Compound & Space group & Functional & Electronic dielectric permittivity ε$_{el}$ (r2SCAN meta-GGA) \\
\hline
CdI2-type MgBr2 & P-3m1 & DFT-r2SCAN & 3.22 \\
orthorhombic NaVO$_2$(OH)$_2$ & P2$_1$2$_1$2$_1$, #19 & DFT-r2SCAN & 2.78 \\
monoclinic K$_2$WO$_4$ & C2/m, #12 & DFT-r2SCAN & 2.53 \\
trigonal KCl$_3$ & P-3c1, #165 & DFT-r2SCAN & 3.26 \\